- amorphous In-Zn-O with In:Zn = 1:1, Zn atom (neighbours O at 1.89, 1.97 and 2.06 Å; H at 1.60 Å; nearest metal Zn at 2.80 Å; 1.6 Å from the defect) at interstitial H (charge -1; as H on metal; nearest metals Zn at 1.6 Å, In at 2.0 Å, Zn at 2.4 Å, Zn at 2.7 Å and Zn at 3.1 Å): r2SCAN (remark: not checked against measurements; a learned potential made the glass; usually not the lowest form at this charge; includes a lasting rearrangement of the glass; without the cell's charged background, about 0.2 eV higher per unit of positive charge; with the core hole its sign may differ) initial-state Zn 1s binding-energy shift (relative to its element's mean in the defect-free film) 0.34 eV, initial-state Zn 1s binding-energy shift (relative to the same atom without the defect) 0.28 eV
- amorphous In-Zn-O with In:Zn = 1:3, Zn atom (bonded to 4 O; 2.90 Å from the defect) at interstitial H (charge +1; as a hydroxyl; nearest metals Zn at 2.4 Å, Zn at 2.5 Å, In at 2.6 Å, In at 2.9 Å and Zn at 2.9 Å): r2SCAN (remark: not checked against measurements; a learned potential made the glass; includes a lasting rearrangement of the glass; without the cell's charged background, about 0.2 eV higher per unit of positive charge; with the core hole its sign may differ) initial-state Zn 1s binding-energy shift (relative to its element's mean in the defect-free film) 0.15 eV, initial-state Zn 1s binding-energy shift (relative to the same atom without the defect) 0.24 eV
- amorphous In-Zn oxide (In:Zn = 1:2), Zn atom (bonded to 4 O; 3.14 Å from the defect) at an O vacancy holding one H (charge +1; as H on metal; the missing O was bonded to 3 Zn; nearest metals Zn at 1.7 Å, Zn at 1.8 Å, Zn at 2.7 Å, Zn at 2.9 Å and Zn at 3.2 Å): r2SCAN (remark: not checked against measurements; a learned potential made the glass; without the cell's charged background, about 0.2 eV higher per unit of positive charge; with the core hole its sign may differ) initial-state Zn 1s binding-energy shift (relative to its element's mean in the defect-free film) 0.25 eV, initial-state Zn 1s binding-energy shift (relative to the same atom without the defect) -0.06 eV
- amorphous Ga-Zn oxide (Ga:Zn = 1:5), Zn atom (bonded to 4 O; 3.74 Å from the defect) at an O vacancy with one H 2.1 Å away (charge -1; as H on metal; the missing O was bonded to 1 Ga and 2 Zn; the metals nearest to the vacant site are Ga at 1.4 Å, Zn at 1.7 Å, Zn at 1.7 Å, Zn at 2.9 Å and Ga at 3.2 Å): r2SCAN (remark: not checked against measurements; a learned potential made the glass; metals trap two of the electrons, and in HSE06 such forms are almost never as stable as charge +1; without the cell's charged background, about 0.2 eV higher per unit of positive charge; with the core hole its sign may differ) initial-state Zn 1s binding-energy shift (relative to its element's mean in the defect-free film) 0.11 eV, initial-state Zn 1s binding-energy shift (relative to the same atom without the defect) -0.04 eV
- amorphous Ga-Zn-O with Ga:Zn = 1:1, Zn atom (bonded to 4 O; 2.85 Å from the defect) at an O vacancy holding one H (charge +1; as H on metal; the missing O was bonded to 1 Ga and 2 Zn; nearest metals Zn at 2.0 Å, Ga at 2.1 Å, Zn at 2.3 Å, Ga at 2.9 Å and Ga at 3.2 Å): r2SCAN (remark: not checked against measurements; a learned potential made the glass; without the cell's charged background, about 0.2 eV higher per unit of positive charge; with the core hole its sign may differ) initial-state Zn 1s binding-energy shift (relative to its element's mean in the defect-free film) 0.36 eV, initial-state Zn 1s binding-energy shift (relative to the same atom without the defect) -0.06 eV
- In-Ga-Zn oxide (amorphous, 1:3:6 metal atomic ratio), Zn atom (bonded to 4 O; 3.08 Å from the defect) at interstitial H (charge -1; as H on metal; nearest metals Zn at 1.7 Å, Zn at 1.7 Å, Zn at 3.1 Å, Zn at 3.1 Å and Zn at 3.3 Å): r2SCAN (remark: not checked against measurements; a learned potential made the glass; usually not the lowest form at this charge; without the cell's charged background, about 0.2 eV higher per unit of positive charge; with the core hole its sign may differ) initial-state Zn 1s binding-energy shift (relative to its element's mean in the defect-free film) 0.01 eV, initial-state Zn 1s binding-energy shift (relative to the same atom without the defect) -0.08 eV
- amorphous Ga-Zn-O with Ga:Zn = 1:2, Zn atom (neighbours O at 1.92, 1.99, 2.06 and 2.27 Å; nearest metal Ga at 2.84 Å; 2.79 Å from the defect) at interstitial H (charge +1; as a hydroxyl; nearest metals Zn at 2.3 Å, Zn at 2.5 Å, Ga at 2.6 Å, Zn at 2.8 Å and Ga at 2.9 Å): r2SCAN (remark: not checked against measurements; a learned potential made the glass; includes a lasting rearrangement of the glass; without the cell's charged background, about 0.2 eV higher per unit of positive charge; with the core hole its sign may differ) initial-state Zn 1s binding-energy shift (relative to its element's mean in the defect-free film) 0.36 eV, initial-state Zn 1s binding-energy shift (relative to the same atom without the defect) -0.60 eV
- amorphous Ga-Zn oxide (Ga:Zn = 2:1), Zn atom (bonded to 4 O; 2.93 Å from the defect) at an O vacancy (charge +2; the missing O was bonded to 3 Ga; nearest metals Ga at 2.1 Å, Ga at 2.1 Å, Ga at 2.6 Å, Ga at 2.8 Å and Zn at 2.9 Å): r2SCAN (remark: not checked against measurements; a learned potential made the glass; without the cell's charged background, about 0.2 eV higher per unit of positive charge; with the core hole its sign may differ) initial-state Zn 1s binding-energy shift (relative to its element's mean in the defect-free film) -0.54 eV, initial-state Zn 1s binding-energy shift (relative to the same atom without the defect) 0.05 eV
- amorphous In-Zn-O with In:Zn = 2:1, Zn atom (bonded to 4 O; 3.65 Å from the defect) (the lower in shift of 2 such) at an O vacancy (charge +2; the missing O was bonded to 1 In and 3 Zn; nearest metals Zn at 1.9 Å, Zn at 2.3 Å, Zn at 2.4 Å, In at 2.5 Å and In at 3.3 Å): r2SCAN (remark: not checked against measurements; a learned potential made the glass; without the cell's charged background, about 0.2 eV higher per unit of positive charge; with the core hole its sign may differ) initial-state Zn 1s binding-energy shift (relative to its element's mean in the defect-free film) 0.00 eV, initial-state Zn 1s binding-energy shift (relative to the same atom without the defect) -0.08 eV
- amorphous Ga-Zn-O with Ga:Zn = 5:1, Zn atom (bonded to 5 O; 3.25 Å from the defect) at interstitial H (charge +1; as a hydroxyl; nearest metals Ga at 2.5 Å, Ga at 2.5 Å, Ga at 2.8 Å, Zn at 3.1 Å and Zn at 3.3 Å): r2SCAN (remark: not checked against measurements; a learned potential made the glass; without the cell's charged background, about 0.2 eV higher per unit of positive charge; with the core hole its sign may differ) initial-state Zn 1s binding-energy shift (relative to its element's mean in the defect-free film) -0.01 eV, initial-state Zn 1s binding-energy shift (relative to the same atom without the defect) 0.15 eV
- In-Ga-Zn oxide (amorphous, 1:1:4 metal atomic ratio), Zn atom (bonded to 4 O; 3.55 Å from the defect) at an O vacancy with one H 3.6 Å away (charge -1; as H on metal; the missing O was bonded to 2 In and 2 Zn; the metals nearest to the vacant site are In at 1.8 Å, In at 2.1 Å, Zn at 2.3 Å, Zn at 2.4 Å and In at 3.5 Å): r2SCAN (remark: not checked against measurements; a learned potential made the glass; it may ionize in a larger cell; metals trap two of the electrons, and in HSE06 such forms are almost never as stable as charge +1; without the cell's charged background, about 0.2 eV higher per unit of positive charge; with the core hole its sign may differ) initial-state Zn 1s binding-energy shift (relative to its element's mean in the defect-free film) -0.51 eV, initial-state Zn 1s binding-energy shift (relative to the same atom without the defect) 0.04 eV
- amorphous In-Ga-Zn oxide (In:Ga:Zn = 2:1:3), Zn atom (bonded to 4 O; 3.57 Å from the defect) at an O vacancy holding one H (charge +1; as H on metal; the missing O was bonded to 1 In, 1 Ga and 2 Zn; nearest metals Zn at 1.8 Å, Zn at 1.9 Å, In at 2.2 Å, Ga at 2.3 Å and Zn at 3.4 Å): r2SCAN (remark: not checked against measurements; a learned potential made the glass; without the cell's charged background, about 0.2 eV higher per unit of positive charge; with the core hole its sign may differ) initial-state Zn 1s binding-energy shift (relative to its element's mean in the defect-free film) -0.15 eV, initial-state Zn 1s binding-energy shift (relative to the same atom without the defect) 0.11 eV